GGA-PBEsol predicts that the (001) surface plane of rocksalt InP (13.7 Å slab) has a surface energy γ of 0.5 J m-2. Experimentally, InP (F-43m) has a surface energy of 0.86 J/m² (single crystal, (110) face, indentation bend fracture).

RPBE predicts that the (100) surface of YSc2InN4 (space group I-4m2) (11.5 Å film) (remark: doubtful: it includes the strain energy of another functional's geometry) has a surface energy γ of 0.8 J m-2.

RPBE predicts that the (010) surface plane of orthorhombic TiIrO₄ (space group #65) (9.7 Å slab) (remark: doubtful: it includes the strain energy of another functional's geometry) has a surface energy γ of 0.7 J m-2.

GGA-PBEsol predicts that the (001) surface plane of vaesite (NiS₂) (5.5 Å slab) has a surface energy γ of 0.4 J m-2.

DFT-LDA gives the (110) surface plane of chalcopyrite CuGaSe₂ (7.9 Å slab) (remark: doubtful: it includes the strain energy of another functional's geometry) a surface energy γ of 0.6 J m-2.

r²SCAN gives the (11-20) surface of In2PAs (space group R3m) (8.6 Å film) (remark: doubtful: it includes the strain energy of another functional's geometry) a surface energy γ of 0.6 J m-2.

PET-OMat-S (machine-learned potential) gives the (100) surface of W2Mo (space group C2/m) (9.5 Å film) a surface energy γ of 3.5 J m-2.

GGA-PBE predicts that the (101) surface plane of tetragonal La₂O₂Te (space group #139) (7.9 Å slab) has a surface energy γ of 0.7 J m-2.

GGA-PBE predicts that the (112̄0) surface plane of hexagonal ZrMoN₂ (space group #187) (5.5 Å slab) has a surface energy γ of 1.0 J m-2.

r²SCAN predicts that the (010) surface plane of orthorhombic In₃AsSb₂ (space group #44) (20.7 Å slab) has a surface energy γ of 0.4 J m-2.

GGA-PBEsol gives the (010) surface plane of orthorhombic RuWO₅ (space group #38) (7.8 Å slab) a surface energy γ of 0.8 J m-2.

GGA-PBEsol gives the (101̄1) surface plane of trigonal SrAl₂Si₂ (space group #164) (13.0 Å slab) a surface energy γ of 0.7 J m-2.

vdW-DF predicts that the (010) surface plane of monoclinic PdNiGe₂ (space group #11) (5.2 Å slab) (remark: doubtful: it includes the strain energy of another functional's geometry) has a surface energy γ of 1.1 J m-2.

rSCAN gives the (010) surface plane of lautite (CuAsS) (7.5 Å slab) (remark: doubtful: it includes the strain energy of another functional's geometry) a surface energy γ of 0.5 J m-2.

r²SCAN predicts that the (100) surface plane of tetragonal RhNiAs (space group #129) (5.3 Å slab) (remark: doubtful: it includes the strain energy of another functional's geometry) has a surface energy γ of 1.6 J m-2.

PBE+D4 gives the (112̄0) surface plane of hexagonal ZnS (5.7 Å slab) (remark: doubtful: it includes the strain energy of another functional's geometry) a surface energy γ of 0.6 J m-2.

MACE-MPA-0 (machine-learned potential) predicts that the (010) surface plane of orthorhombic IrNiSi₂ (space group #26) (12.0 Å slab) has a surface energy γ of 2.4 J m-2.

WC predicts that the (11-20) surface of MgZnTe2 (space group P3m1) (4.4 Å film) (remark: doubtful: it includes the strain energy of another functional's geometry) has a surface energy γ of 0.3 J m-2.

PET-OMAD-S (machine-learned potential) predicts that the (100) surface plane of tetragonal InAgTe₂ (space group #113) (3.7 Å slab) has a surface energy γ of 0.3 J m-2.

DFT-LDA gives the (110) surface of HgTe (space group F-43m) (9.2 Å film) (remark: doubtful: it includes the strain energy of another functional's geometry) a surface energy γ of 0.3 J m-2.

rev-vdW-DF2 predicts that the (001) surface plane of beta-FeB (9.9 Å slab) (remark: doubtful: it includes the strain energy of another functional's geometry) has a surface energy γ of 3.3 J m-2.

RPBE gives the (010) surface plane of orthorhombic CoNiRu (space group #44) (8.8 Å slab) (remark: doubtful: it includes the strain energy of another functional's geometry) a surface energy γ of 2.5 J m-2.

r2SCAN+D3(BJ) predicts that the (010) surface plane of orthorhombic InGaAlAs₃ (space group #44) (8.3 Å slab) has a surface energy γ of 0.8 J m-2.

PET-OMat-S (machine-learned potential) predicts that the (001) surface of GeSb (space group Fm-3m) (11.4 Å film) has a surface energy γ of 0.3 J m-2.

r2SCAN+rVV10 predicts that the (112̄0) surface plane of trigonal HfNb₂ (space group #164) (9.4 Å slab) (remark: doubtful: it includes the strain energy of another functional's geometry) has a surface energy γ of 2.2 J m-2.

GGA-PBEsol gives the (11-20) surface of Pb2SSe (space group R-3m) (8.6 Å film) (remark: doubtful: it includes the strain energy of another functional's geometry) a surface energy γ of 0.5 J m-2.

GGA-PBE predicts that the (112̄0) surface plane of millerite (NiS) (space group #160) (9.4 Å slab) has a surface energy γ of 0.7 J m-2.

SevenNet-l3i5 (machine-learned potential) predicts that the (0001) surface plane of trigonal V₂Mn (space group #164) (10.4 Å slab) has a surface energy γ of 3.0 J m-2.

GGA-PBEsol predicts that the (010) surface plane of orthorhombic GaAl₂P₂As (space group #44) (9.8 Å slab) has a surface energy γ of 0.9 J m-2.

GGA-PBEsol gives the (101̄0) surface plane of hexagonal Mg₂PtSi (space group #194) (7.4 Å slab) a surface energy γ of 1.6 J m-2.

PET-MAD-S 1.6 (machine-learned potential) gives the (101̄0) surface plane of wurtzite GaN (space group #186) (5.5 Å slab) a surface energy γ of 1.7 J m-2.

r²SCAN predicts that the (010) surface plane of tetragonal PdIn₂ (space group #139) (7.3 Å slab) has a surface energy γ of 0.7 J m-2.